Calculated properties

When an O vacancy with added NH near the interface of amorphous Al2O3 on amorphous In3GaZn2O8 (0.4 Å into the amorphous In3GaZn2O8 from interface 1) is calculated with HSE06 (remark: one site in one model; a lower structure may be missing; not checked against measurements), the binding energy with respect to a gas-phase NH radical, positive when bound, with charge q = +2 before and after is 1.62 eV and the BE w.r.t. free NH radical (E_F at amorphous In₃GaZn₂O₈ CB minimum, positive = bound) is 3.23 eV.
When a vacant O site with NH introduced, located close to where amorphous SiO₂ meets amorphous InGaZnO₄ in model 2 (6.6 Å into the amorphous InGaZnO4 from interface 1) is calculated with HISS (remark: one site in one model; the passivant doesn't stay bonded at the defect; not checked against measurements), the binding energy with respect to a gas-phase NH radical, positive when bound, with charge q = +1 before and after is 4.77 eV, the binding energy with respect to a gas-phase NH radical, positive when bound, with charge q = 0 before and after is 5.91 eV and the BE w.r.t. free NH radical (E_F at amorphous InGaZnO₄ CB minimum, positive = bound) is 5.91 eV.
When an O vacancy with added NH near the interface of amorphous HfO2 on amorphous InGaZn4O7 (0.6 Å into the amorphous InGaZn4O7 from interface 1) is calculated with HSE06 (remark: one site in one model; a nearby site is lower; a lower state of another sort isn't counted; includes a wider rearrangement of the stack; a lower structure may be missing; the passivant doesn't stay bonded at the defect; not checked against measurements), the binding energy with respect to a gas-phase NH radical, positive when bound, with charge q = +2 before and after is 1.70 eV, the binding energy E_B relative to the NH radical in vacuum (electron chemical potential at the VBM of amorphous InGaZn₄O₇, positive means bound) is 5.18 eV and the BE vs. free NH radical (mid-gap E_F in a-InGaZn₄O₇, positive = bound) is 2.71 eV.
We ran r2SCAN on an O vacancy with added NH near the interface of HfO2/SiO2 on Si0.75Ge0.25(001) strained to Si (0.1 Å into the amorphous SiO2 from interface 1, the upper (001) face of Si0.75Ge0.25 against SiO2) (remark: one site in one model; not checked against measurements) and found that its binding energy with respect to a gas-phase NH radical, positive when bound, with charge q = 0 before and after is 5.43 eV, its binding energy (positive if bound) relative to a free NH radical (Fermi level at the VBM of Si0.75Ge0.25) is 5.43 eV, its binding energy (positive if bound) relative to a free NH radical (Fermi level at mid-gap of Si0.75Ge0.25) is 5.43 eV and its binding energy (positive if bound) relative to a free NH radical (Fermi level at the CBM of Si0.75Ge0.25) is 5.43 eV.
We ran r2SCAN on an O vacancy with extra NH, near the a-HfO₂/a-In₂O₃ interface (6.5 Å into the amorphous In2O3 from interface 1) (remark: one site in one model; the passivant doesn't stay bonded at the defect; not checked against measurements) and found that its binding energy with respect to a gas-phase NH radical, positive when bound, with charge q = +1 before and after is 3.80 eV.
We ran HSE06 on an O vacancy with extra NH, near the a-HfO₂/a-In₃GaZn₂O₈ interface (0.5 Å into the amorphous In3GaZn2O8 from interface 1) (remark: one site in one model; a lower structure may be missing; the passivant doesn't stay bonded at the defect; includes a wider rearrangement of the stack; not checked against measurements) and found that its binding energy with respect to a gas-phase NH radical, positive when bound, with charge q = +2 before and after is 2.63 eV and its binding energy E_B relative to the NH radical in vacuum (electron chemical potential at the VBM of amorphous In₃GaZn₂O₈, positive means bound) is 5.06 eV.
We ran HISS on a regular Si-Si bond with added NH near the interface of SiO2 on Si(001) (model 2) (1.9 Å into the Si from interface 1) (remark: one site in one model; a lower structure may be missing; not checked against measurements) and found that its binding energy with respect to a gas-phase NH radical, positive when bound, with charge q = 0 before and after is 5.39 eV, its binding energy (positive if bound) relative to a free NH radical (Fermi level at the VBM of Si) is 5.39 eV, its binding energy (positive if bound) relative to a free NH radical (Fermi level at mid-gap of Si) is 5.39 eV and its binding energy (positive if bound) relative to a free NH radical (Fermi level at the CBM of Si) is 5.39 eV.
When an O vacancy with extra NH, near the a-Al₂O₃/a-InGaZnO₄ interface (0.2 Å into the amorphous InGaZnO4 from interface 1) is calculated with HSE06 (remark: one site in one model; a lower structure may be missing; the passivant doesn't stay bonded at the defect; includes a wider rearrangement of the stack; not checked against measurements), the binding energy E_B relative to the NH radical in vacuum (electron chemical potential at the VBM of amorphous InGaZnO₄, positive means bound) is 5.79 eV and the BE vs. free NH radical (mid-gap E_F in a-InGaZnO₄, positive = bound) is 3.17 eV.